Calculated properties

When Bi(BF4)F2 (P1, #1) is calculated with r2SCAN meta-GGA (remark: without LO-TO splitting), the ω_max(Γ) is 1128 cm^-1.
We ran r²SCAN+rVV10 on Tl2MgHfSe4 (C2/c, #15) and found that its ΔH_f is -1.13 eV atom⁻¹.
We ran r²SCAN+rVV10 on PbHfO3 (R-3c, #167) and found that its ΔH_f is -2.81 eV atom⁻¹.
When NiGa2 (Fm-3m) is calculated with DFT (PBE), the net magnetization is 0.00 μB per atom.